{"compound": "Ba2MnTe3", "space_group": "Cmcm", "method": "r²SCAN+rVV10 shifted to the HSE06 gap", "calculated absorption onset relative to the band gap [eV]": 0.48, "direct absorption edge (α = 10 μm⁻¹) [eV]": 2.79, "direct optical absorption coefficient α at λ = 589 nm [per μm]": 0.00, "ideal solar conversion efficiency of a 0.5 micron thick PV cell without phonon-assisted absorption [%]": 10.0}
{"compound": "NiPd4Al", "space_group": "Cmmm, orthorhombic", "method": "r2SCAN", "second-order elastic constant C44 [GPa]": 99.3, "second-order elastic constant C55 [GPa]": 66.1, "second-order elastic constant C66 [GPa]": 93.9}
{"compound": "Rb2CrCl4F2", "space_group": "Fmmm, orthorhombic", "method": "r²SCAN+U+rVV10", "energy separation to the next valence band of the same spin [eV]": 0.31}
{"compound": "Cs2NiGeBr6", "space_group": "Fm-3m, cubic", "method": "HSE06", "calculated VBM–CBM gap [eV]": 2.20}